EAM (force field) predicts that Mo10W [C2/m, No. 12] has a lowest optical phonon at the zone centre (negative if imaginary) of 89.21 cm⁻¹.
HISS gives the Ru(Ir) defect in IrLa3O7 [Cmcm, No. 63] (1 in every 4 substituted) a net spin moment of the cell of 9 μB and a largest spin moment on one atom of 1.950 μB.
r²SCAN+rVV10 gives the Sn(Pb) defect in TiPbO3 [P21/m, No. 11] (1 in every 6 substituted) a calculated widest gap near the Fermi level of 2.844 eV and a calculated gap between filled and empty levels of 2.844 eV.
DD-r²SCANH predicts that BeCd4Te5 [I-4] has a calculated widest gap near the Fermi level of 2.277 eV and a calculated gap between filled and empty levels of 2.277 eV.
MACE-MPA-0 (machine-learned potential) gives ordered Ba0.75Sr0.25O [Amm2, No. 38] (remark: doubtful: the cell and its end members may not have kept one structure) an energy of mixing from BaO and SrO in the P42/mnm structure of 5.042 meV/atom.
DFT-HSE06 gives Cd2Zn2Ca4AsP3 [Pm, No. 6] an energy of mixing from Ca2ZnCdP2 and Ca2ZnCdAs2 in the P2/m structure of 0.483 meV/atom.
DFT (LDA) gives ordered In0.5Al0.5Se [C2/c, No. 15] a mean electron mass of 0.27 m_e.
DFT-HSE06 predicts that VHf3CN3 [Amm2, No. 38] has a largest spin moment on one atom of 1.615 μB.
mBEEF predicts that a (100) film of ZrAgAl (about 11 Å thick) has a density of states within about 0.2 eV of the Fermi level of 0.699 states/eV per atom.
DFT (LDA) predicts that Ca2Pt3AlSi4 [C222] has a density of states within about 0.4 eV of the Fermi level of 0.359 states/eV per atom.
DFT-HSE06 gives CaB2F8 [C2/m, No. 12] (remark: doubtful) a hole mass (harmonic mean over directions) of 6.923 m_e.
DFT-r2SCAN gives vanadium on the Ga site in chalcopyrite GaCuTe2 (1 in every 10 substituted) a net spin moment of the cell of 2 μB and a largest spin moment on one atom of 2.166 μB.
HSEsol predicts that a (10-10)-oriented surface of D019 GaFe3 [P63/mmc, No. 194] (8.8 Å thin film) (remark: doubtful: it includes the strain energy of another functional's geometry) has a surface energy of 1.76 J/m2.
DFT-HSE06 predicts that a (001)-oriented surface of HgP2 [P43212, No. 96] (9.8 Å thin film) has a calculated smallest direct gap of 2.058 eV.
EAM (force field) gives a (100)-oriented surface of TaTi3 [Imm2, No. 44] (4.2 Å thin film) a surface energy of 1.71 J/m2.
DFT-r2SCAN predicts that a film with its surfaces parallel to the (101) planes of Ru2WTa3 (~9 Å thick ({310} of the parent cubic lattice), outermost Ru replaced by Pt) has a work function of 4.63 eV.
r²SCAN+D3(BJ) predicts that Nb2ZrSnS8 [P3m1, No. 156] has a lattice constant a of 3.525 Å and a lattice constant c of 23.50 Å.
DFT-PBEsol predicts that Pb substituting for Ir in IrCuAl2 [Cmme] (1 in 8) has a density of states within about 0.4 eV of the Fermi level of 0.280 states/eV per atom.
DFT-PBEsol gives the Se(Ga) defect in Ga2S2Te [I41md, No. 109] (1 in every 12 substituted) a calculated widest gap near the Fermi level of 1.343 eV and a calculated gap between filled and empty levels of 0.046 eV.
DFT-PBEsol predicts that CdMg3S3Se [Amm2] has a hole mass (harmonic mean over directions) of 0.471 m_e.
DFT-r2SCAN gives Lu substituting for Ce in CeNi2Al3 [P6/mmm] (1 in 6) a lattice constant a of 5.242 Å, a lattice constant c of 4.004 Å, a mean distance from the doped site to its 18 nearest neighbours of 3.186 Å and a change in volume per atom of -0.742 %.
r²SCAN+SOC predicts that a (001)-oriented surface of Mo5WTa6 [Immm, No. 71] (20.3 Å thin film) (remark: doubtful: it includes the strain energy of another functional's geometry) has a surface energy of 2.88 J/m2.
DFT-r2SCAN gives Pd substituting for Zr (8-fold site) in Mn5Si3-type Zr5Si3 [P63/mcm] (1 in 20) a density of states within about 0.4 eV of the Fermi level of 0.535 states/eV per atom.
DFT-HSE06 predicts that a (001)-oriented surface of Pd2AsSe [P21/c, No. 14] (14.2 Å thin film) has a calculated band gap of 0.00 eV.